Computed values

CaCuN [P4_2/mmc, no. 131] was studied in DFT-r2SCAN, where its mean atomic volume equals 15.1 Å^3/atom.

Within DFT-r2SCAN, Eu3Ti2O5 [Immm, no. 71] is found to have a bulk modulus B of 121 GPa.

A (112) slab of Sr3B2S6 [C2/c, no. 15] was studied in DFT-r2SCAN, where its specific surface energy equals 0.41 J m⁻².

Within DFT-r2SCAN, MgSe2O5 [Pbcn, no. 60] is found to have a bulk modulus B of 64 GPa.

Ba5Co4MnO14 [P2_1, no. 4] was studied in r2SCAN+U, where its calculated density equals 6.01 g/cm³ and its energy above the lowest-energy combination of other phases equals 14 meV per atom.

A (001) slab of Sc3AlC4 [Immm, no. 71] was studied in DFT-PBEsol, where its specific surface energy equals 1.88 J m⁻².

A (221) slab of L12-ordered Cu3Ag was studied in RPBE, where its workfunction equals 4.27 eV.

Within DFT-r2SCAN, a (103) slab of tetragonal Mn2B is found to have a specific surface energy of 2.75 J m⁻².

β-Ga2O3 [C2/m] was studied in DFT-HSE06, where its calculated energy gap equals 4.24 eV. Experimentally, Ga2O3 (C2/m) has a band gap of 4.8 eV (approximate).

An interstitial phosphorus atom (P_i) in Sr2RhO3 [Immm, no. 71] was studied in DFT-r2SCAN (remark: may include the filling of a band), where its single-atom phosphorus binding energy in the host equals -1.38 eV.

Within DFT-r2SCAN, a (110) slab of TiIr [Cmmm, no. 65] is found to have an adsorption energy of intact H2O (r²SCAN) of -0.95 eV.

ScTaB4 [Immm] was studied in r2SCAN+rVV10, where its calculated density equals 7.99 g/cm³, its energy above the lowest-energy combination of other phases equals -23 meV per atom, its atomization energy per atom equals 7.23 eV/atom and its Fermi-level density of states equals 0.11 per eV per atom.

A substitutional molybdenum impurity at the scandium site (Mo_Sc) in BiSc3S6 [P2_1/m, no. 11] was studied in the study of a defect in HSE06 (with r2SCAN's lattice and size correction), where its HSE06 donor ionization energy equals 1.64 eV and its deepest defect level from the nearest band edge (HSE06) equals 0.77 eV.

The (111) surface of HfWO4 [P2/c] was studied in DFT-r2SCAN (remark: perhaps lowered by a distortion), where its specific surface energy equals 0.75 J m⁻².

A (1-10) slab of Ag16GaAl15Te8Se24 [P1, no. 1] was studied in DFT-r2SCAN, where its specific surface energy equals 0.42 J m⁻².

Bi2CuFeO6 [P2_1/c, no. 14] was studied in r2SCAN+U, where its modulus of rigidity (G) equals 71 GPa and its elastic modulus equals 188 GPa.

Hf on Zr's site in PbZrO3 [Pbam] was studied in r2SCAN, against HSE06's band edges, where its donor energy level below the bottom of the conduction band equals 3.57 eV, its acceptor ionization energy equals 3.81 eV, its depth of the defect's deepest level from the nearer band edge equals 0.29 eV, its defect emission peak energy equals 2.66 eV and its classical capture barrier equals 2.17 eV.

AgIn2SbTe2 [I-4m2, no. 119] was studied in r2SCANh, where its calculated energy gap equals 0.57 eV.

Ta3W [Immm, no. 71] was studied in revTPSS, where its E_f equals -0.06 eV/atom.

Within DFT-r2SCAN, the (010) surface of Re3B [Cmcm] (remark: on (010), nearest to Re) is found to have a r2SCAN energy of CH4 fragments coadsorbed on neighboring sites of 0.25 eV.

KAuO [I4/mmm] was studied in r2SCAN+rVV10, where its bulk modulus B equals 38 GPa.

A (103) slab of TiBe4 [I4/mmm, no. 139] was studied in DFT-r2SCAN, where its workfunction equals 4.63 eV.

NiAs-type MnAs was studied in DFT-r2SCAN, where its largest local moment equals 3.73 μ_B, its magnetisation μ_0M equals 1.23 T, its absolute value of the spin polarization at E_F equals 8 % and its magnetic energy difference ΔE = E_other − E_FM (lowest-energy other order) equals 74 meV per magnetic atom. When it is measured, the ordered moment is 2.7 μB (NiAs type, powder, for Mn, 293 K, magnetic form factor extrapolated to zero scattering vector, neutron diffraction) and the saturation magnetisation is 1.09 T (extrapolated to 0 K).

Sc3PS2 [Immm, no. 71] was studied in DFT-r2SCAN, where its calculated density equals 3.52 g/cm³, its energy above the lowest-energy combination of other phases equals -5 meV per atom, its atomization energy per atom equals 5.59 eV/atom and its Fermi-level density of states equals 0.42 per eV per atom.

Within DFT-r2SCAN, Fe2Co5 [C2/m, no. 12] is found to have a transport spin polarisation P_t (negative for minority spin) of 67 %, a minimum plasma frequency over all directions of 6.97 eV, a largest plasma energy ħω_p along any direction of 7.24 eV, a ρλ figure of merit of 7.3 10⁻¹⁶ Ω m², a minimum ρλ over the transport axes of 6.4 10⁻¹⁶ Ω m² and a (ρλ)_max (worst axis) of 8.7 10⁻¹⁶ Ω m².